First-principles data

compound, system, functional, remark, "log₁₀ of the equilibrium fractional surface coverage of the undissociated molecule at 250 °C, reactions excluded"
a-SiO2 slab with 4.1 surface OH per nm², "HfCl4 adsorbed on a full inhibitor layer of 2,2,6,6-tetramethyl-3,5-heptanedione (enol) (bound by Hthd + OH* → C11H19O2* + H2O; 1.4 per nm²), less one molecule per cell,, 1.45 nm² supercell, gas pressure 10 Pa", transition-state theory on ωB97M-V//r2SCAN+rVV10, not checked against measurements; one patch of a glass that a learned potential made; the slab has a lower form; with estimated vibrations, 0.0